Calculated properties

GdTaO4 (space group P21/c) was studied in r2SCAN, where its ρ equals 8.75 g/cm^3, its energy relative to competing phases equals 19 meV atom⁻¹ and its E_coh equals 7.38 eV/atom.

Within r2SCAN+U, TcCrOF5 (space group No. 7) is found to have a ρ of 4.39 g/cm^3.

In3O4 (space group R3m) was studied in r2SCAN, where its ρ equals 6.20 g/cm^3, its energy relative to competing phases equals 101 meV atom⁻¹ and its E_coh equals 4.31 eV/atom.

HfO(NO3)2 (space group P21/m) was studied in r2SCAN+rVV10, where its ρ equals 4.10 g/cm^3, its energy relative to competing phases equals 23 meV atom⁻¹ and its E_coh equals 4.93 eV/atom.

AlGa6As7 (space group No. 119) was studied in r2SCAN, where its ρ equals 5.05 g/cm^3, its energy relative to competing phases equals 1 meV atom⁻¹ and its E_coh equals 3.39 eV/atom.

Within r2SCAN+rVV10, Cd3Hg2Se5 (space group No. 36) is found to have a ρ of 6.57 g/cm^3, an energy relative to competing phases of 16 meV atom⁻¹ and an E_coh of 2.42 eV/atom.

Hf7Ta12Sn17 (space group Fmmm) (no spin) was studied in r2SCAN, where its ρ equals 11.97 g/cm^3, its E_coh equals 5.61 eV/atom and its N(E_F) equals 0.347 per eV per atom.

IrRhMn4 (space group No. 123) was studied in r2SCAN, where its ρ equals 10.14 g/cm^3, its energy relative to competing phases equals 9 meV atom⁻¹, its E_coh equals 4.64 eV/atom and its N(E_F) equals 0.16 per eV per atom.